DFT results

- reaction Al(CH<sub>3</sub>)BrCl* → Al(CH<sub>3</sub>)Br* + Cl* on Al-terminated D023-ZrAl<sub>3</sub>(110): rev-vdW-DF2 stretched Al-Cl bond length in the TS geometry (bond breaking) 2.94 angstrom, transition-state imaginary-mode wavenumber with immobile slab atoms, sign dropped 73 cm^-1, total net Bader charge of the adsorbed species in the TS geometry -1.26 e, ΔZPE‡ (forward) -0.01 eV
- reaction AlCl3* → AlCl2* + Cl* on Al-terminated θ-CuAl2(001) precovered with 2.2 acac per nm², 1.83 nm² cell, acac: acetylacetonate: rev-vdW-DF2 (remark: the saddle has no imaginary mode on a rigid slab; the surface itself rearranges; counts from the reactant's rearranged layer; the top may be too high, as its layer is in a higher form than the reactant's) stretched Al-Cl bond length in the TS geometry (bond breaking) 3.12 angstrom, total net Bader charge of the adsorbed species in the TS geometry -0.66 e, ΔZPE‡ (forward) 0.00 eV
- dissociation of AlCl₃* into AlCl₂* and Cl* on the Al-terminated Al₃Ti(110) surface precovered with 17.1 Al atoms/nm², 1.4 nm² cell: rev-vdW-DF2 stretched Al-Cl bond length in the TS geometry (bond breaking) 3.17 angstrom, transition-state imaginary-mode wavenumber with immobile slab atoms, sign dropped 32 cm^-1, total net Bader charge of the adsorbed species in the TS geometry -1.26 e, ΔZPE‡ (forward) -0.02 eV